[r2SCAN] ScNb2MoC3H [R3m]: enthalpy of formation = -0.52 eV per atom